compound & space group & case & theory & result \\
\hline
orthorhombic indium chromium sulfide (InCrS$_3$) & Cmc2$_1$ & - & HSE06 & computed VBM–CBM gap 1.7 eV \\
anticotunnite dimagnesium silicide (0 0 1) & - & 12.0-Å-thick slab & PBEsol & surface energy σ 0.8 J/m2 \\
trigonal InB$_3$N$_4$ (11-20) & P3m1 & 4.1-Å-thick slab & HSE06 & computed VBM–CBM gap 1.4 eV \\
monoclinic InGa$_3$AsSb$_3$ & Pm & P-for-Sb substitution (site 2 of 3), substitution level 1/12 & HSE06 & computed E$_{LUMO}$ − E$_{HOMO}$ 0.000 eV \\
monoclinic magnesium lanthanum platinum oxide (MgLa$_2$PtO$_6$) & P2$_1$/c & (0 1 0) face, 5.6-Å-thick slab & HSE06 & computed minimum vertical band gap 1.965 eV \\
orthorhombic titanium ruthenium silicide (TiRu$_6$Si$_5$) & Cmmm & (0 1 0) face, 6.2-Å-thick slab & PET-OMat-S (machine-learned potential) & surface energy σ 1.7 J/m2 \\
TiSiO4 & F-43m & - & HSE06 & computed maximum bandgap in the neighbourhood of the Fermi energy 5.846 eV; computed E$_{LUMO}$ − E$_{HOMO}$ 5.846 eV \\
tetragonal calcium cobalt antimonide (CaCo$_2$Sb$_2$) & I4/mmm & (1 0 0) face, 8.5-Å-thick slab & MACE-MPA-0 (machine-learned potential) & surface energy σ 0.7 J/m2 \\